| crystal | symmetry | theory | nearest neighbours (B–N) [Å] | nearest neighbours (Ba–N) [Å] | nearest neighbours (Ba–Cl) [Å] |
|---|---|---|---|---|---|
| Ba2BN2Cl | I4132 | r2SCAN meta-GGA | 1.34 | 2.73 | 3.18 |